When the gas-phase dissociative electron attachment e⁻ + SiMe(OEt) → SiMe + OEt⁻ is calculated with CCSD(T)//ωB97X-D3(BJ) (remark: not checked against measurements), the thermochemical onset at 0 K is 3.10 eV. When an unsupported 4-cation-layer (001) slab cleaved from ferroelectric o-HfO2 (Pca21) (polarization along c, H2O adsorbed on both sides, 2 per side per 26 Å² surface cell) is calculated with r2SCAN on r2SCAN+rVV10 geometries (remark: not checked against measurements; includes the effect of the field from its faces' net charge; it may have no barrier to the lower form; only metastable), the surface excess energy per unit area relative to the parent crystal and gaseous H2O at 0 K, averaged over both sides is 0.011 J m-2 and the E_form from bulk monoclinic P21/c and free molecular H2O at 0 K is 66.3 meV per cation.